Simulation summary

When hexagonal YAuAl (#189) (spin-unpolarized) is calculated with r2SCAN, the atomic volume is 21 Å³ per atom.